Relaxed structures from a DFT study of As on N's site next to interstitial N in GaN (P63mc)

They can include metastable forms and reference structures, such as a clean host or a free molecule. Learned potentials proposed many of the starting structures, and made any amorphous part.

A periodic cell (AsGa78N78, charge -1), relaxed in HSE06:
157
Lattice="11.1438 -2.7574 5.1846 -1.592 -8.2721 10.3692 6.3679 -5.5148 -10.3692" pbc="T T T"
N 7.948 -6.435 -8.42
Ga 6.337 -7.355 -7.825
N 9.576 -7.36 -5.861
N 6.342 -7.347 -5.884
N 4.735 -4.619 -5.879
N 12.726 -7.309 -5.756
Ga 7.955 -6.48 -5.305
Ga 6.382 -9.159 -5.196
Ga 9.55 -9.172 -5.152
Ga 4.764 -6.44 -5.209
Ga 11.124 -6.416 -5.157
N 7.923 -6.51 -3.392
N 6.256 -3.646 -3.385
N 12.728 -9.187 -3.252
N 15.889 -9.208 -3.28
N 4.773 -6.434 -3.253
N 3.157 -3.67 -3.257
N 6.367 -9.206 -3.247
N 9.545 -9.168 -3.206
N 11.11 -6.421 -3.206
Ga 7.889 -4.594 -3.083
Ga 4.777 -10.107 -2.593
Ga 7.964 -10.105 -2.588
Ga 11.143 -10.102 -2.6
Ga 14.306 -10.12 -2.615
Ga 6.365 -7.364 -2.621
Ga 12.709 -7.353 -2.598
Ga 15.885 -7.38 -2.636
Ga 4.743 -4.592 -2.623
Ga 9.496 -7.305 -2.549
As 8.392 -4.587 -0.935
N 14.317 -10.113 -0.655
N 6.319 -7.471 -0.682
N 4.639 -4.581 -0.684
N 6.359 -12.872 -0.633
N 4.744 -10.152 -0.645
N 11.172 -10.151 -0.647
N 7.959 -10.139 -0.634
N 9.556 -7.454 -0.595
N 12.71 -7.353 -0.643
N 3.205 -7.341 -0.634
N 11.361 -4.562 -0.627
N 3.172 -1.835 -0.633
Ga 4.756 -11.974 0
Ga 7.954 -11.962 0.001
Ga 11.166 -11.975 -0.008
Ga 14.325 -11.946 -0.008
Ga 6.334 -9.266 -0.015
Ga 9.588 -9.268 0.011
Ga 3.187 -9.176 -0.009
Ga 12.733 -9.19 -0.008
Ga 4.834 -6.401 0.004
Ga 11.105 -6.407 -0.002
Ga 14.307 -6.436 -0.024
Ga 3.094 -3.681 -0.01
Ga 1.578 -0.92 -0.003
Ga 7.893 -6.756 0.191
Ga 6.054 -3.587 0.194
N 7.223 -4.988 0.419
N 9.525 -14.662 1.945
N 11.161 -11.966 1.944
N 14.334 -11.944 1.949
N 3.185 -9.182 1.941
N 6.349 -9.222 1.935
N 12.744 -9.199 1.95
N 3.135 -3.68 1.944
N 4.755 -11.964 1.952
N 7.949 -11.942 1.953
N 9.59 -9.255 1.962
N 1.599 -6.429 1.956
N 4.789 -6.424 1.97
N 11.135 -6.44 1.958
N 9.6 -3.648 1.997
N 8.003 -6.658 2.132
N 6.183 -3.526 2.149
Ga 7.871 -4.642 2.315
Ga 6.36 -12.868 2.571
Ga 12.751 -12.87 2.59
Ga 9.551 -12.848 2.574
Ga 4.765 -10.116 2.565
Ga 7.96 -10.097 2.573
Ga 11.172 -10.142 2.6
Ga 14.338 -10.105 2.598
Ga 12.726 -7.356 2.575
Ga 3.194 -7.346 2.59
Ga 1.57 -4.593 2.601
Ga 11.158 -4.611 2.614
Ga 3.188 -1.843 2.564
Ga 6.341 -7.403 2.655
Ga 9.612 -7.434 2.662
Ga 4.709 -4.591 2.664
Ga 6.331 -1.746 2.676
N 6.365 -12.859 4.533
N 9.576 -12.868 4.518
N 12.745 -12.86 4.543
N 1.683 -10.112 4.541
N 4.799 -10.093 4.506
N 7.973 -10.083 4.518
N 12.685 -7.367 4.529
N 7.932 -4.611 4.45
N 14.307 -15.629 4.563
N 11.158 -10.122 4.552
N 3.197 -7.35 4.55
N 6.341 -7.378 4.595
N 9.565 -7.378 4.6
N 1.6 -4.575 4.553
N 4.745 -4.607 4.603
N 11.14 -4.606 4.558
Ga 4.709 -11.93 5.061
Ga 8.005 -11.919 5.097
Ga 7.951 -6.425 5.135
Ga 6.376 -3.679 5.137
Ga 9.5 -3.708 5.121
Ga 12.731 -14.688 5.205
Ga 11.156 -11.952 5.19
Ga 3.236 -9.184 5.196
Ga 6.381 -9.21 5.203
Ga 9.568 -9.206 5.207
Ga 12.749 -9.196 5.184
Ga 1.628 -6.409 5.193
Ga 4.775 -6.438 5.218
Ga 11.128 -6.442 5.197
N 8.016 -11.918 7.018
N 12.717 -14.695 7.148
N 11.158 -11.944 7.139
N 1.604 -6.431 7.146
N 7.946 -6.442 7.118
N 11.133 -6.439 7.138
N 3.204 -9.194 7.152
N 6.37 -9.222 7.157
N 9.563 -9.197 7.152
N 4.776 -6.44 7.163
Ga 9.553 -12.854 7.79
Ga 12.747 -12.859 7.778
Ga 4.787 -10.156 7.793
Ga 1.607 -10.115 7.781
Ga 7.971 -10.129 7.791
Ga 11.156 -10.109 7.785
Ga 3.189 -7.358 7.786
Ga 6.371 -7.371 7.776
Ga 0.008 -7.347 7.784
Ga 9.538 -7.349 7.761
N 11.193 -10.08 9.742
N 8.078 -9.954 9.739
N 6.379 -7.382 9.732
N 3.182 -7.35 9.734
N 9.577 -7.286 9.715
N 4.759 -10.122 9.752
Ga 11.292 -11.921 10.389
Ga 3.172 -9.172 10.371
Ga 6.389 -9.227 10.381
Ga 9.64 -9.085 10.38
Ga 8.359 -11.707 10.491
N 11.168 -11.941 12.341
N 6.364 -9.192 12.338
N 9.564 -9.183 12.333
Ga 7.955 -10.096 12.992

A periodic cell (AsGa78N78, net moment 1 μB), relaxed in HSE06:
157
Lattice="11.1438 -2.7574 5.1846 -1.592 -8.2721 10.3692 6.3679 -5.5148 -10.3692" pbc="T T T"
N 7.964 -6.432 -8.422
Ga 6.37 -7.343 -7.778
N 6.361 -7.356 -5.84
N 9.556 -7.351 -5.827
N 12.743 -7.333 -5.849
N 4.763 -4.596 -5.823
Ga 6.349 -9.196 -5.237
Ga 4.787 -6.431 -5.188
Ga 7.941 -6.444 -5.215
Ga 11.159 -6.421 -5.219
N 6.35 -9.181 -3.289
N 12.764 -9.175 -3.267
N 7.955 -6.412 -3.275
N 11.179 -6.418 -3.273
N 9.559 -9.187 -3.224
N 15.924 -9.192 -3.239
N 4.856 -6.422 -3.24
N 3.174 -3.68 -3.225
N 6.36 -3.663 -3.233
Ga 7.908 -10.144 -2.725
Ga 11.204 -10.142 -2.695
Ga 9.564 -7.28 -2.711
Ga 4.797 -10.131 -2.61
Ga 14.339 -10.101 -2.586
Ga 6.411 -7.36 -2.607
Ga 12.736 -7.355 -2.594
Ga 15.912 -7.359 -2.593
Ga 4.777 -4.592 -2.595
Ga 7.94 -4.588 -2.584
N 7.873 -10.127 -0.79
N 11.207 -10.143 -0.762
N 9.534 -7.258 -0.778
N 4.762 -10.116 -0.659
N 6.385 -12.846 -0.642
N 14.348 -10.113 -0.64
Ga 9.505 -9.158 -0.573
N 3.211 -7.355 -0.632
N 6.38 -7.355 -0.65
N 12.72 -7.364 -0.633
N 4.777 -4.596 -0.641
N 7.942 -4.574 -0.64
N 11.143 -4.614 -0.621
N 3.193 -1.829 -0.638
Ga 11.164 -11.953 -0.01
Ga 14.344 -11.958 -0.018
Ga 4.78 -11.947 -0.006
Ga 7.967 -11.903 -0.006
Ga 6.346 -9.195 -0.026
Ga 12.755 -9.206 -0.009
Ga 11.121 -6.456 0.01
Ga 4.795 -6.431 0.01
Ga 7.956 -6.41 -0.019
Ga 14.313 -6.44 0.006
Ga 3.194 -3.669 -0.002
Ga 6.355 -3.66 -0.003
Ga 1.613 -0.89 -0.004
As 9.923 -9.409 1.619
N 11.255 -12.104 1.948
N 14.363 -11.969 1.945
N 3.126 -9.188 1.941
N 6.235 -9.192 1.921
N 7.899 -6.325 1.925
N 9.566 -3.69 1.944
N 6.331 -3.635 1.945
N 9.541 -14.672 1.953
N 4.762 -11.952 1.951
N 7.941 -11.916 1.963
N 12.934 -9.21 1.951
N 1.597 -6.423 1.97
N 4.778 -6.432 1.96
N 11.126 -6.442 1.976
N 3.188 -3.668 1.953
Ga 12.824 -12.981 2.59
Ga 6.352 -12.883 2.589
Ga 9.562 -12.831 2.596
Ga 4.68 -10.112 2.589
Ga 14.475 -10.132 2.599
Ga 3.183 -7.356 2.582
Ga 6.386 -7.362 2.591
Ga 12.735 -7.38 2.608
Ga 1.606 -4.59 2.605
Ga 4.773 -4.594 2.587
Ga 11.17 -4.581 2.592
Ga 7.922 -4.514 2.577
Ga 3.19 -1.83 2.585
Ga 6.361 -1.808 2.571
Ga 11.602 -10.371 2.734
Ga 7.619 -10.185 2.797
Ga 9.458 -7.021 2.797
N 8.933 -8.833 2.957
N 14.339 -15.626 4.54
N 6.339 -12.892 4.537
N 9.542 -12.853 4.544
N 12.742 -12.885 4.543
N 1.573 -10.12 4.549
N 4.729 -10.11 4.544
N 3.184 -7.366 4.529
N 6.381 -7.361 4.548
N 4.781 -4.595 4.545
N 7.951 -4.559 4.531
N 11.175 -4.556 4.545
N 11.21 -10.142 4.587
N 12.743 -7.346 4.559
N 1.6 -4.6 4.555
N 7.798 -10.225 4.718
N 9.578 -7.153 4.719
Ga 9.492 -9.156 4.942
Ga 1.585 -6.457 5.139
Ga 12.747 -14.715 5.187
Ga 11.141 -11.974 5.216
Ga 14.322 -11.954 5.178
Ga 4.763 -11.947 5.182
Ga 3.154 -9.195 5.189
Ga 12.765 -9.176 5.219
Ga 4.775 -6.449 5.152
Ga 7.922 -6.377 5.244
Ga 3.19 -3.676 5.169
Ga 9.56 -3.674 5.177
Ga 6.372 -3.647 5.156
Ga 7.926 -12.022 5.252
Ga 6.298 -9.187 5.252
Ga 11.202 -6.37 5.252
N 9.542 -9.189 7.038
N 12.733 -14.71 7.141
N 3.174 -9.189 7.142
N 1.594 -6.465 7.087
N 4.775 -6.461 7.1
N 7.956 -11.983 7.186
N 11.127 -11.957 7.152
N 6.343 -9.184 7.183
N 7.935 -6.417 7.175
N 11.171 -6.42 7.185
Ga 7.975 -10.107 7.726
Ga 11.112 -10.094 7.725
Ga 9.55 -7.373 7.718
Ga 9.552 -12.876 7.8
Ga 12.707 -12.872 7.784
Ga 1.592 -10.114 7.778
Ga 4.76 -10.106 7.793
Ga 0.012 -7.357 7.77
Ga 6.362 -7.353 7.795
Ga 3.183 -7.35 7.766
N 4.766 -10.096 9.739
N 7.971 -10.118 9.7
N 11.136 -10.119 9.693
N 6.38 -7.362 9.736
N 9.55 -7.37 9.691
N 3.184 -7.326 9.729
Ga 6.385 -9.206 10.347
Ga 9.554 -9.199 10.342
Ga 7.96 -11.948 10.352
Ga 11.134 -11.947 10.359
Ga 3.182 -9.167 10.37
N 11.154 -11.946 12.315
N 6.409 -9.263 12.3
N 9.571 -9.205 12.304
Ga 7.995 -10.14 12.955

A periodic cell (AsGa78N78, charge +1), relaxed in HSE06:
157
Lattice="11.1438 -2.7574 5.1846 -1.592 -8.2721 10.3692 6.3679 -5.5148 -10.3692" pbc="T T T"
N 7.98 -6.436 -8.398
Ga 6.385 -7.339 -7.765
N 9.56 -7.376 -5.779
N 6.38 -7.332 -5.822
N 12.731 -7.328 -5.831
N 4.776 -4.594 -5.828
Ga 6.342 -9.171 -5.242
Ga 9.564 -9.207 -5.157
Ga 4.782 -6.425 -5.183
Ga 7.967 -6.434 -5.167
Ga 11.146 -6.427 -5.172
N 6.297 -9.154 -3.303
N 12.821 -9.157 -3.288
N 15.946 -9.186 -3.227
N 4.767 -6.424 -3.235
N 7.97 -6.439 -3.209
N 11.143 -6.442 -3.215
N 3.177 -3.685 -3.232
N 6.363 -3.686 -3.235
N 9.568 -9.26 -3.045
Ga 7.766 -10.232 -2.822
Ga 11.365 -10.231 -2.797
Ga 4.748 -10.105 -2.592
Ga 14.375 -10.107 -2.584
Ga 6.355 -7.337 -2.602
Ga 12.744 -7.342 -2.588
Ga 15.924 -7.348 -2.595
Ga 4.771 -4.593 -2.591
Ga 7.954 -4.581 -2.588
Ga 9.558 -7.319 -2.54
Ga 9.591 -9.984 -0.996
N 7.691 -10.439 -0.93
N 11.409 -10.376 -0.856
N 6.347 -7.319 -0.659
N 6.305 -12.965 -0.644
N 4.769 -10.101 -0.644
N 14.354 -10.112 -0.639
N 3.167 -7.351 -0.649
N 12.72 -7.367 -0.634
N 9.545 -7.044 -0.567
N 4.766 -4.587 -0.635
N 11.172 -4.553 -0.634
N 7.925 -4.484 -0.64
N 3.178 -1.852 -0.637
Ga 7.88 -12.088 -0.007
Ga 11.221 -12.088 0.002
Ga 14.338 -11.958 -0.013
Ga 4.772 -11.945 -0.008
Ga 6.408 -9.192 -0.024
Ga 12.738 -9.215 -0.026
Ga 4.751 -6.43 -0.012
Ga 14.33 -6.444 -0.001
Ga 7.847 -6.262 0.031
Ga 3.179 -3.684 0.01
Ga 6.327 -3.629 0.01
Ga 1.575 -0.971 0.019
Ga 11.209 -6.352 0.05
As 8.946 -8.538 0.508
N 4.78 -11.953 1.949
N 7.959 -11.927 1.939
N 11.134 -11.936 1.939
N 14.31 -11.944 1.942
N 3.178 -9.201 1.937
N 12.729 -9.186 1.926
N 4.782 -6.43 1.948
N 9.538 -14.69 1.953
N 6.349 -9.208 1.955
N 1.593 -6.432 1.959
N 7.949 -6.352 2
N 11.157 -6.402 1.997
N 3.187 -3.677 1.971
N 9.561 -3.658 1.963
N 6.347 -3.646 1.968
N 9.577 -9.051 2.198
Ga 6.365 -12.867 2.6
Ga 9.544 -12.856 2.591
Ga 12.732 -12.865 2.592
Ga 4.763 -10.118 2.586
Ga 11.172 -10.099 2.597
Ga 14.323 -10.107 2.578
Ga 3.189 -7.368 2.557
Ga 6.38 -7.356 2.575
Ga 12.737 -7.354 2.605
Ga 1.605 -4.599 2.611
Ga 4.775 -4.596 2.6
Ga 11.155 -4.565 2.615
Ga 7.952 -4.527 2.613
Ga 3.191 -1.844 2.615
Ga 6.359 -1.807 2.59
Ga 7.917 -10.112 2.652
Ga 9.563 -7.177 2.766
N 14.321 -15.619 4.548
N 9.547 -12.869 4.543
N 12.729 -12.864 4.538
N 1.59 -10.122 4.54
N 4.779 -10.122 4.541
N 11.142 -10.112 4.548
N 3.195 -7.387 4.499
N 6.393 -7.371 4.527
N 6.374 -12.874 4.553
N 7.958 -10.124 4.574
N 12.73 -7.357 4.559
N 1.606 -4.599 4.585
N 4.785 -4.604 4.58
N 7.971 -4.579 4.554
N 11.13 -4.616 4.565
N 9.549 -7.313 4.659
Ga 1.602 -6.484 5.108
Ga 4.783 -6.488 5.119
Ga 6.398 -3.643 5.141
Ga 12.737 -14.696 5.184
Ga 4.776 -11.955 5.183
Ga 7.961 -11.961 5.202
Ga 11.141 -11.951 5.181
Ga 14.325 -11.95 5.172
Ga 3.186 -9.217 5.171
Ga 6.363 -9.203 5.189
Ga 9.55 -9.189 5.185
Ga 12.73 -9.193 5.19
Ga 7.935 -6.408 5.217
Ga 11.162 -6.428 5.239
Ga 9.561 -3.665 5.194
N 1.587 -6.538 7.035
N 12.737 -14.704 7.138
N 7.966 -11.965 7.148
N 11.143 -11.956 7.129
N 3.184 -9.222 7.126
N 6.377 -9.226 7.135
N 9.55 -9.196 7.132
N 4.795 -6.532 7.057
N 7.949 -6.429 7.158
N 11.16 -6.43 7.182
Ga 3.184 -7.391 7.735
Ga 9.561 -12.865 7.788
Ga 12.735 -12.868 7.771
Ga 1.589 -10.124 7.775
Ga 4.777 -10.124 7.774
Ga 7.971 -10.126 7.778
Ga 11.138 -10.117 7.756
Ga -0.011 -7.383 7.773
Ga 6.388 -7.405 7.778
Ga 9.55 -7.361 7.764
N 4.764 -10.087 9.728
N 7.986 -10.121 9.728
N 11.14 -10.111 9.699
N 3.184 -7.359 9.705
N 6.426 -7.439 9.723
N 9.553 -7.36 9.71
Ga 7.977 -11.938 10.378
Ga 11.164 -11.929 10.365
Ga 3.171 -9.203 10.366
Ga 6.394 -9.242 10.373
Ga 9.563 -9.19 10.361
N 11.149 -11.961 12.316
N 6.367 -9.188 12.323
N 9.561 -9.184 12.319
Ga 7.965 -10.094 12.966

A periodic cell (AsGa78N78, charge +2, net moment 1 μB), relaxed in HSE06:
157
Lattice="11.1438 -2.7574 5.1846 -1.592 -8.2721 10.3692 6.3679 -5.5148 -10.3692" pbc="T T T"
N 7.929 -6.428 -8.412
Ga 6.36 -7.362 -7.761
N 6.365 -7.358 -5.819
N 9.554 -7.359 -5.837
N 12.755 -7.348 -5.845
N 4.773 -4.599 -5.824
Ga 6.379 -9.186 -5.173
Ga 7.964 -6.452 -5.192
Ga 4.778 -6.433 -5.18
Ga 11.14 -6.442 -5.2
N 11.156 -6.453 -3.257
N 7.968 -6.45 -3.253
N 6.341 -3.684 -3.263
N 6.399 -9.161 -3.224
N 9.567 -9.179 -3.238
N 12.748 -9.192 -3.243
N 15.912 -9.192 -3.199
N 4.771 -6.442 -3.23
N 3.175 -3.684 -3.237
Ga 7.917 -4.621 -2.669
Ga 7.986 -10.08 -2.582
Ga 11.151 -10.094 -2.599
Ga 14.32 -10.11 -2.574
Ga 12.744 -7.361 -2.596
Ga 6.376 -7.333 -2.594
Ga 9.56 -7.348 -2.6
Ga 15.916 -7.348 -2.581
Ga 4.758 -4.606 -2.603
Ga 4.817 -10.003 -2.535
N 7.876 -4.653 -0.736
N 11.224 -4.656 -0.715
N 6.408 -12.838 -0.601
N 4.798 -10.07 -0.592
N 7.97 -10.096 -0.629
N 11.143 -10.085 -0.645
N 14.335 -10.114 -0.629
N 3.174 -7.353 -0.634
N 6.352 -7.353 -0.644
N 12.754 -7.371 -0.647
N 9.551 -7.34 -0.644
N 4.748 -4.602 -0.65
N 3.146 -1.836 -0.65
Ga 9.556 -3.94 -0.258
Ga 8.012 -11.92 0.033
Ga 11.133 -11.9 0.006
Ga 14.342 -11.937 0.012
Ga 3.183 -9.177 0.019
Ga 6.395 -9.159 0.028
Ga 9.559 -9.175 0.006
Ga 12.745 -9.196 0.005
Ga 7.937 -6.464 -0.006
Ga 11.169 -6.477 -0.006
Ga 4.764 -6.436 -0.002
Ga 14.331 -6.438 -0.003
Ga 3.164 -3.678 -0.008
Ga 6.333 -3.693 -0.043
Ga 1.572 -0.919 0.008
Ga 4.922 -11.812 0.203
N 9.431 -4.043 1.676
N 9.48 -14.697 1.942
N 7.917 -6.523 1.948
N 11.149 -6.46 1.946
N 3.169 -3.678 1.944
N 6.362 -3.677 1.923
N 14.336 -11.96 1.963
N 7.969 -11.941 1.977
N 11.146 -11.942 1.956
N 3.188 -9.193 1.966
N 6.365 -9.212 1.976
N 9.552 -9.201 1.958
N 12.735 -9.2 1.956
N 1.58 -6.433 1.96
N 4.768 -6.439 1.953
N 4.809 -11.928 2.078
Ga 6.402 -12.879 2.641
Ga 9.555 -12.863 2.599
Ga 12.738 -12.862 2.578
Ga 7.965 -10.106 2.617
Ga 11.142 -10.105 2.6
Ga 14.32 -10.106 2.599
Ga 6.335 -7.389 2.609
Ga 9.548 -7.371 2.592
Ga 12.736 -7.367 2.595
Ga 3.174 -7.349 2.587
Ga 7.874 -4.722 2.582
Ga 1.585 -4.597 2.592
Ga 4.752 -4.602 2.577
Ga 11.134 -4.625 2.561
Ga 3.141 -1.847 2.586
Ga 6.247 -1.843 2.589
Ga 4.776 -10.078 2.653
N 12.746 -12.859 4.523
N 1.602 -10.112 4.543
N 9.548 -7.361 4.55
N 12.725 -7.358 4.546
N 3.187 -7.347 4.536
N 1.593 -4.59 4.545
N 4.783 -4.586 4.528
N 7.97 -4.582 4.524
N 11.119 -4.608 4.54
N 6.384 -12.874 4.581
N 9.559 -12.868 4.555
N 4.78 -10.092 4.589
N 7.959 -10.11 4.576
N 11.136 -10.102 4.555
N 6.369 -7.352 4.564
N 14.424 -15.514 4.775
Ga 12.707 -14.657 5.197
Ga 4.769 -11.951 5.163
Ga 7.97 -11.948 5.2
Ga 11.151 -11.936 5.17
Ga 3.176 -9.177 5.184
Ga 6.375 -9.187 5.211
Ga 9.548 -9.193 5.204
Ga 12.729 -9.19 5.189
Ga 11.139 -6.452 5.189
Ga 1.614 -6.42 5.171
Ga 4.774 -6.422 5.169
Ga 7.967 -6.437 5.181
Ga 3.189 -3.674 5.18
Ga 6.369 -3.674 5.177
Ga 9.546 -3.732 5.26
N 12.736 -14.702 7.137
N 11.165 -11.94 7.121
N 3.163 -9.176 7.131
N 1.687 -6.397 7.125
N 4.796 -6.412 7.117
N 7.984 -6.423 7.129
N 11.137 -6.438 7.144
N 7.964 -11.953 7.18
N 6.365 -9.189 7.189
N 9.534 -9.201 7.184
Ga 9.599 -12.896 7.711
Ga 4.734 -10.129 7.721
Ga 6.383 -7.307 7.729
Ga 12.744 -12.866 7.781
Ga 1.59 -10.13 7.768
Ga 7.948 -10.119 7.782
Ga 11.146 -10.113 7.784
Ga 0.22 -7.364 7.793
Ga 9.555 -7.351 7.79
Ga 3.245 -7.345 7.776
N 4.693 -10.13 9.666
N 3.203 -7.347 9.731
N 6.364 -7.262 9.677
N 11.139 -10.108 9.753
N 9.551 -7.365 9.755
N 7.899 -10.149 9.921
Ga 6.164 -9.053 10.17
Ga 11.162 -11.956 10.356
Ga 3.128 -9.187 10.36
Ga 9.583 -9.176 10.394
Ga 7.337 -10.491 11.887
N 6.126 -9.127 12.154
N 11.149 -11.944 12.308
N 9.728 -9.07 12.419
As 8.883 -10.327 13.557

A periodic cell (AsGa78N78, charge +3), relaxed in HSE06:
157
Lattice="11.1438 -2.7574 5.1846 -1.592 -8.2721 10.3692 6.3679 -5.5148 -10.3692" pbc="T T T"
N 7.968 -6.432 -8.346
Ga 6.382 -7.367 -7.704
N 9.57 -7.353 -5.805
N 12.766 -7.36 -5.831
N 6.38 -7.346 -5.782
N 4.775 -4.597 -5.787
Ga 6.375 -9.179 -5.172
Ga 9.551 -9.191 -5.181
Ga 4.773 -6.435 -5.162
Ga 7.977 -6.437 -5.16
Ga 11.158 -6.434 -5.183
N 6.368 -9.188 -3.221
N 9.552 -9.189 -3.231
N 12.736 -9.198 -3.225
N 4.773 -6.436 -3.217
N 7.964 -6.442 -3.224
N 11.155 -6.445 -3.235
N 3.177 -3.674 -3.223
N 6.357 -3.677 -3.23
N 15.896 -9.229 -3.061
Ga 4.778 -10.087 -2.597
Ga 7.965 -10.084 -2.596
Ga 11.134 -10.107 -2.59
Ga 9.554 -7.353 -2.6
Ga 12.741 -7.362 -2.587
Ga 6.368 -7.345 -2.59
Ga 4.773 -4.599 -2.593
Ga 7.942 -4.605 -2.625
Ga 14.27 -10.141 -2.501
Ga 15.907 -7.345 -2.532
N 7.922 -4.617 -0.681
N 11.166 -4.627 -0.667
N 6.213 -12.9 -0.636
N 4.772 -10.071 -0.631
N 7.936 -10.119 -0.64
N 11.13 -10.107 -0.636
N 14.311 -10.117 -0.582
N 9.538 -7.364 -0.646
N 12.749 -7.37 -0.64
N 3.177 -7.336 -0.641
N 6.363 -7.345 -0.638
N 4.769 -4.594 -0.641
N 3.188 -1.842 -0.64
Ga 9.534 -3.762 -0.156
Ga 11.147 -6.482 -0.051
Ga 14.322 -11.951 0.014
Ga 7.998 -11.913 0.024
Ga 11.132 -11.932 0.005
Ga 3.168 -9.152 0.008
Ga 6.377 -9.151 0.014
Ga 9.545 -9.193 0.002
Ga 12.721 -9.196 0.022
Ga 4.774 -6.428 -0.002
Ga 7.952 -6.439 -0.008
Ga 14.327 -6.437 0.01
Ga 3.195 -3.69 0.005
Ga 6.358 -3.682 -0.013
Ga 1.705 -0.984 0.14
Ga 4.807 -11.703 0.289
N 9.516 -3.75 1.817
N 11.141 -6.498 1.92
N 1.6 -6.416 1.938
N 4.779 -6.43 1.949
N 6.366 -3.677 1.944
N 9.556 -14.708 1.957
N 7.95 -11.958 1.953
N 11.142 -11.953 1.956
N 14.328 -11.956 1.962
N 3.193 -9.187 1.958
N 6.366 -9.19 1.964
N 9.54 -9.206 1.955
N 12.728 -9.2 1.968
N 7.957 -6.438 1.951
N 3.186 -3.667 1.951
N 4.8 -11.909 2.132
Ga 11.147 -4.683 2.357
Ga 9.559 -12.872 2.6
Ga 12.74 -12.862 2.588
Ga 7.953 -10.109 2.607
Ga 11.137 -10.114 2.597
Ga 14.326 -10.109 2.591
Ga 9.53 -7.375 2.581
Ga 12.749 -7.372 2.585
Ga 3.188 -7.341 2.579
Ga 6.363 -7.348 2.592
Ga 1.598 -4.584 2.581
Ga 4.773 -4.599 2.587
Ga 7.937 -4.606 2.572
Ga 3.215 -1.852 2.633
Ga 6.37 -1.851 2.585
Ga 6.397 -12.865 2.674
Ga 4.78 -10.041 2.688
N 12.756 -12.885 4.54
N 1.609 -10.12 4.536
N 3.196 -7.353 4.531
N 6.359 -7.363 4.545
N 9.549 -7.336 4.54
N 12.725 -7.319 4.537
N 1.588 -4.576 4.531
N 4.765 -4.596 4.539
N 7.925 -4.609 4.541
N 11.095 -4.441 4.546
N 6.385 -12.866 4.597
N 9.559 -12.868 4.551
N 4.778 -10.091 4.607
N 7.962 -10.108 4.559
N 11.145 -10.107 4.55
N 14.437 -15.685 4.917
Ga 1.632 -6.41 5.129
Ga 12.711 -14.69 5.209
Ga 4.774 -11.946 5.198
Ga 7.976 -11.942 5.209
Ga 11.151 -11.95 5.174
Ga 3.177 -9.179 5.196
Ga 6.375 -9.189 5.211
Ga 9.552 -9.196 5.186
Ga 12.733 -9.179 5.174
Ga 7.929 -6.46 5.18
Ga 11.135 -6.478 5.188
Ga 4.775 -6.433 5.179
Ga 6.329 -3.68 5.193
Ga 9.353 -3.825 5.466
N 12.744 -14.711 7.148
N 11.16 -11.952 7.125
N 3.171 -9.181 7.145
N 9.555 -9.18 7.15
N 1.645 -6.4 7.102
N 4.777 -6.427 7.132
N 7.952 -6.422 7.127
N 11.15 -6.404 7.113
N 7.968 -11.944 7.167
N 6.371 -9.189 7.166
Ga 0.079 -7.312 7.544
Ga 9.573 -12.881 7.742
Ga 11.165 -10.11 7.734
Ga 9.548 -7.323 7.744
Ga 12.749 -12.868 7.774
Ga 1.601 -10.118 7.768
Ga 4.762 -10.118 7.753
Ga 7.962 -10.104 7.773
Ga 3.206 -7.351 7.772
Ga 6.363 -7.34 7.76
N 4.746 -10.119 9.706
N 11.18 -10.111 9.696
N 3.155 -7.355 9.729
N 6.352 -7.321 9.711
N 9.555 -7.298 9.685
N 7.958 -10.102 9.796
Ga 9.621 -9.125 10.215
Ga 11.165 -11.959 10.294
Ga 6.285 -9.144 10.269
Ga 3.188 -9.192 10.377
Ga 7.947 -10.099 12.229
N 9.602 -9.119 12.186
N 11.157 -11.956 12.273
N 6.331 -9.17 12.258
As 9.327 -10.896 14.214
